Computed values

- tetragonal ordered Hf0.5Zr0.5O2 [I41/a]: SevenNet-0 (machine-learned potential) energy relative to the composition-weighted average of ZrO2 and HfO2 in their P42/nmc forms -1.415 meV per atom